Simulation summary

| Formula | Symmetry | Case | Method | Result |
|---|---|---|---|---|
| AlCd2NS2 | Cmc2_1, no. 36 | using the Zn2AlNS2 cell parameters | GW (G₀W₀@r2SCAN) | calculated direct gap Eg,dir 3.336 eV |
| C3NH5Cl | - | two-dimensional crystal | HSE06 | calculated direct gap Eg,dir 5.568 eV |
| C10H14O4Pt | P-1, no. 2 | - | mBJ | calculated direct gap Eg,dir 3.048 eV |
| As3Be4Rb | P4/mmm, no. 123 | - | HSE06 | calculated direct gap Eg,dir 1.464 eV |
| C3H3N7O3 | P-1, no. 2 | - | r2SCAN+D3(BJ) | calculated direct gap Eg,dir 3.356 eV |
| MgO4Sr | C2, no. 5 | (100) in-plane biaxial strain of +0.5% | HSE06 | calculated direct gap Eg,dir 5.313 eV; hole conductivity effective mass (directional harmonic mean) 1.840 mₑ; median photon energy of the optical transitions 12.38 eV; E_strained − E_unstrained 0.250 meV/atom; average in-plane normal stress (+ tensile, − compressive) 0.993 GPa |
| N6Sr | P2_1/m, no. 11 | - | PBEsol+D3 | calculated direct gap Eg,dir 3.643 eV |
| In2F3 | C2/m | - | HSE06 | calculated direct gap Eg,dir 2.872 eV |